First-principles data

Task: estimate the r2SCAN+rVV10 result for a (0001)-oriented surface of Cd2MgI6 in P-31m, trigonal.
Answer: valence band maximum below the vacuum level 6.66 eV